DFT results

formula	symmetry	system	functional	remark	result
SnSiGeO6	P1	+1.6% biaxial strain in the (010) plane	LDA	doubtful	hole mass (harmonic mean over directions) 3.942 m_e
Hf₂GeSiO₈	I-4m2	-	revPBE	-	calculated smallest direct gap 5.084 eV